First-principles data

Within HSE06-D3//r2SCAN+rVV10, amorphous InGaZnO4 bearing 6.9 OH per nm², with adsorbed TiCl4 (0.86 intact molecules per nm²) (remark: not checked against measurements; one small patch, and a learned potential made the glass; the surface is metastable, as it has a lower form; a bond of the surface opens) is found to have an adsorption energy, negative when adsorption is favourable of -2.52 eV.
Within harmonic transition-state theory on optB88-vdW//rev-vdW-DF2, the reaction Mo(CO)6* + O* → Mo(CO)5* + CO2* on Mo(110) precovered with 4.6 O per nm² (1.75 nm² cell) (remark: the same calculation in rev-vdW-DF2 missed its lab check on clean surfaces' barriers; the barrier may be too high, as the path starts above the reactants' lowest state; may be too fast, as any rise to the separated fragments isn't counted) is found to have a log10(kf/s⁻¹) at 200 °C, per site at unit coverages of -7.9, a log10(kf/s⁻¹) at 300 °C, per site at unit coverages of -4.3 and a log10(kf/s⁻¹) at 400 °C, per site at unit coverages of -1.8.
Within DFT-LDA, Hf-doped Sr3Ti2O7 (Ruddlesden-Popper phase, 1 Ti replaced per 2 formula units) (C2, fully optimized at zero pressure) (remark: not checked against measurements; its symmetry isn't settled) is found to have a calculated band gap Eg of 2.01 eV.
Within rev-vdW-DF2 on r2SCAN+rVV10 geometries, single Hf atom on freestanding pristine monolayer SnS2 in the 1T phase (remark: not checked against measurements; a trap on the path costs more to leave; assumes that the spin changes freely) is found to have a through-sheet diffusion barrier from where the atom lands of 1.32 eV.
Within rev-vdW-DF2//r2SCAN+rVV10, the reaction O-H* + MoCl5 → O-MoCl4* + HCl on amorphous Al2O3 with 7.2 OH per 100 Å² of surface (1.11 nm² surface unit cell) (remark: not checked against measurements; one patch of a glass that a learned potential made; other bonds change too; the slab has a lower form) is found to have a reaction energy before product desorption, relative to the separated reactants of -1.81 eV, a ΔEr for non-interacting reactants going to non-interacting products of -1.32 eV and a ΔE_des (gaseous product) of 0.48 eV.
Within PBE0-D3(BJ), gaseous As(hmds)3 (hmds: bis(trimethylsilyl)amido) is found to have an As-N bond distance, center to ligand of 1.885 Å, an IAO charge on the central As of 0.96 e and a net Bader charge on the As center of 1.52 e.
Within r2SCAN ΔSCF on r2SCAN+rVV10 geometries, a C atom (in C2H6N; bonded to 3 H and N; 1.3 Å above the adsorbate-free surface's top heavy atom) of the adsorbed product of the step SiMe3(NMe2) → SiMe3* + NMe2* on ZrO2(-111) (monoclinic, clean surface) (coverage 0.75 × 10¹⁴ cm⁻²) (remark: its lab check passed, but had no case like this; the product may have lower forms) is found to have a C 1s binding energy (referenced to the vacuum level of the adsorbate-free surface, calibrated to one measured line) of 290.67 eV.
The reaction [C4H10O3P]H* + HfI4 → [C4H10O3P]HfI3* + HI at a full inhibitor layer of butylphosphonic acid (bound by BuPO3H2 → PC4H10O3* + ½ H2; 5.7 per nm²) on clean Ru(0001) (10 Pa gas pressure, 1.57 nm² cell) was studied in transition-state theory on optB88-vdW//r2SCAN+rVV10 (remark: not checked against measurements; from a constrained structure, not a true saddle; the reference layer relaxed to a lower form; with estimated vibrations), where its kB T² d ln k/dT for the reaction from the adsorbed state at 250 °C equals 4.14 eV, its base-10 logarithm of the unimolecular rate constant from the adsorbed state in s⁻¹ at 250 °C equals -27.5 and its log10 γ (γ = reaction probability per collision) at 250 °C equals -38.4.
Within rev-vdW-DF2, Mo(NH)(OH)Cl* dissociation to Mo(NH)(OH)* and Cl* on the Mo/N termination of β-Mo2N(001) is found to have a molybdenum-chlorine distance in the activated complex (bond being broken) of 2.92 Å, a magnitude of the imaginary vibrational wavenumber at the saddle point, slab kept rigid of 45 cm-1, a q_Bader(ads) at the TS of -1.04 e and a ZPE difference between transition state and initial state of -0.02 eV.
An O atom (bonded to 3 In and 1 Zn; 2.69 Å from the defect) at an O vacancy holding two H (charge +2; as one H on metal and a hydroxyl; the missing O was bonded to 3 In and 1 Zn; nearest metals Zn at 1.8 Å, In at 2.1 Å, In at 2.4 Å, In at 2.4 Å and Ga at 3.8 Å) in amorphous indium gallium zinc oxide with an atomic ratio of In:Ga:Zn = 2:1:1 was studied in r²SCAN (remark: not checked against measurements; a learned potential made the glass; without the cell's charged background, about 0.2 eV higher per unit of positive charge; with the core hole its sign may differ), where its initial-state ΔBE(O 1s) vs. the O mean in the defect-free film equals 0.39 eV and its O 1s binding energy shift without final-state effects, relative to the same atom in the absence of the defect equals 0.45 eV.
A full inhibitor layer of HCOOH (bound by HCOOH + OH* → CHO2* + H2O) on methyl-functionalized amorphous SiO2 (model of SiOCH) with 2.8 Si-CH3/nm² and 1.4 OH/nm² (1.45 nm² supercell, coverage of 1.4 molecules/nm²) was studied in r2SCAN+rVV10 (remark: this method missed its lab check on layers' densities and losses; another form might fill its gaps; one patch of a glass that a learned potential made; the full layer is unfavourable at 200 °C and 100 Pa; the slab may have a lower form), where its mean ΔE_rxn per molecule equals 0.29 eV and its adsorption reaction energy of the weakest-bound molecule in the layer (negative = exothermic) equals 0.51 eV.
The etch step (*Si)2(*SiH)SiCl + HF(g) → (*Si)2SiClF + *SiH2 (HF breaking the Si-Si dimer bond) on (2×1)-reconstructed Si(100) surface with each dimer atom capped by a single H (1.18 nm² supercell) was studied in transition-state theory on RPBE//r2SCAN+rVV10 (remark: r2SCAN+rVV10 missed its lab check on barriers), where its log₁₀ of the barrier-crossing rate (s⁻¹ per free site) from the gas phase at 25 °C and 1 Torr equals -24.9, its log₁₀ of the barrier-crossing rate (s⁻¹ per free site) from the gas phase at 250 °C and 1 Torr equals -12.8 and its log₁₀ of the barrier-crossing rate (s⁻¹ per free site) from the gas phase at 600 °C and 1 Torr equals -6.3.
molecular O2 at an interstitial site in a-In-Ga-O (In:Ga atomic ratio 1:5) (adjacent to a void, where the charge 0 state is a triplet O2 molecule with one O bound to Ga (2.34 Å) and one bound to no metal) was studied in HSE06 (relaxed in HSE06) (remark: a learned potential made the glass; not checked against measurements, and a related check on crystals missed; one site in one model), where its trap depth Ec − Et (0/-2) equals 1.08 eV, its trap depth Ec − Et (0/-1) equals 1.44 eV and its trap depth Ec − Et (-1/-2) equals 0.73 eV.
Within B3LYP-D4/C-PCM, the aqueous cleavage of the Si-Si bond of Si(BH3⁻)(SiH3)(OH)-SiH3 (a cluster model of silicon with boron) by water (3 further explicit waters, in pure water, direct path with no adduct) (remark: this method missed its lab check) is found to have an increase in Gibbs energy at 25 °C across the pair of points setting the barrier in ωB97M-V of 122.8 kJ mol⁻¹.
the first saddle point along the reaction coordinate for Si–O cleavage by HF2⁻ in water (SiO2 modeled as a Si(OH)F2-OSiH3 cluster) (4 further explicit waters, etchant at 1 mol/L, associative path; at this point: Si-F forms and 2 H transfers) was studied in B3LYP-D4/C-PCM, where its Si–O distance to the leaving group equals 1.610 Å, its abs(ν_imag) equals 61 cm-1, its length of the forming Si–F bond equals 2.469 Å and its angle between the incoming and leaving groups at the reaction center equals 78 degrees.
Within GGA-PBEsol, the band of the rock of NH2 bonded to Si (2 modes per cell) at the reacting site before the step N-H* + SiMe3Cl → N-SiMe2Cl* + CH4 on β-Si3N4(0001) surface terminated with 6.0 NH2 and 6.0 NH per nm² (1.5 nm² supercell) (remark: such values missed their lab check in r2SCAN+rVV10; less sure, as it couples to atoms that were held) is found to have an intensity-weighted harmonic frequency ΣI_iω_i/ΣI_i of 872 cm-1.